First-principles data

* monoclinic Cu1 Ni1 Si1 Zn2 (space group P2/m): AM05 (remark: doubtful) density of states within about 0.4 eV of the Fermi level 0.260 states/eV per atom
* tetragonal Nb1 Ru6 Ti1 (space group P4/mmm), neutral Ru vacancy (next to 4 Nb and 8 Ru), 32-atom cell: r2SCAN+SOC density of states within about 0.4 eV of the Fermi level 1.124 states/eV per atom
* AlB2 (space group P-3m1), Nb substituting for Al, 1 in 18: r2SCAN+SOC density of states within about 0.4 eV of the Fermi level 0.107 states/eV per atom
* tetragonal Bi1 Pt5 Si1 (space group P4/mmm), neutral Pt vacancy (11-fold site), 28-atom cell: DFT-PBEsol density of states within about 0.4 eV of the Fermi level 0.421 states/eV per atom
* tetragonal Cu1 In5 (space group I4/mcm): DFT-r2SCAN density of states within about 0.4 eV of the Fermi level 0.347 states/eV per atom
* cubic Mn1 Ta3 (space group Pm-3n): DFT-HSE06 density of states within about 0.4 eV of the Fermi level 0.799 states/eV per atom
* orthorhombic Cu3 O4 Sr1 (space group Cmmm): DFT-r2SCAN (remark: doubtful) density of states within about 0.4 eV of the Fermi level 0.365 states/eV per atom
* tetragonal Ge4 Pd1 Pt3 Y2 (space group P-4m2): rev-vdW-DF2 density of states within about 0.4 eV of the Fermi level 0.493 states/eV per atom
* tetragonal Ag15 Bi1 In4 (space group P4/mmm), neutral In vacancy (site 2 of 2), 40-atom cell: r2SCAN+SOC density of states within about 0.4 eV of the Fermi level 0.302 states/eV per atom
* tetragonal Nb1 Ru3 Ta1 Ti1 (space group P4mm), neutral Ta antisite on the Ru site (next to 4 Nb, 5 Ru and 4 Ta), 24-atom cell: DFT-HSE06 density of states within about 0.4 eV of the Fermi level 0.485 states/eV per atom
* B11 TiAg (space group P4/nmm), Mg substituting for Ti, 1 in 16: mBEEF density of states within about 0.4 eV of the Fermi level 0.545 states/eV per atom
* hexagonal Sb3 Sc2 Y3 (space group P63/mcm), La on the Y site, 8.33% La: DFT-HSE06 density of states within about 0.4 eV of the Fermi level 0.613 states/eV per atom
* monoclinic Ca1 Rh8 Sr3 (space group Cm): DFT-HSE06 (remark: doubtful: the average over energy may be far from the value at the Fermi level itself, and can even change the other way) density of states within about 0.4 eV of the Fermi level 0.611 states/eV per atom
* cubic Cr1 Ga6 La2 (space group Fm-3m), neutral La vacancy, 36-atom cell: DFT-HSE06 (remark: not the ground state) density of states within about 0.4 eV of the Fermi level 0.377 states/eV per atom, spin polarisation near the Fermi level -9.08 %
* cubic Ru2 W1 Zn1 (space group Fm-3m), neutral Zn vacancy, 32-atom cell: vdW-DF3-opt1 density of states within about 0.4 eV of the Fermi level 0.360 states/eV per atom
* tetragonal Cu1 Ir2 Sc3 (space group P4/mmm), neutral Ir antisite on the Sc site (14-fold site), 24-atom cell: DFT-r2SCAN density of states within about 0.4 eV of the Fermi level 0.444 states/eV per atom